First-principles data

When interstitial H near the interface between nitrided SiO2 and the polar faces of 4H-SiC (4.9 Å into the 4H-SiC from interface 1, the Si face, (0001), of 4H-SiC against nitrided SiO2, bonded to 1 C + 1 Si at charge +1, bonded to 2 Si at charge -1) is calculated with HSE06 (remark: one site in one model; a metastable level; this method missed its lab check), the ε(+1/0) − E_VBM, 4H-SiC is 2.76 eV, the depth of the +1/0 charge transition level below the conduction band edge of 4H-SiC is 0.37 eV, the thermodynamic transition level ε(+1/0) relative to the valence band maximum of amorphous SiO2 is 5.26 eV and the conduction band minimum of amorphous SiO2 minus the (+1/0) charge transition level is 2.21 eV.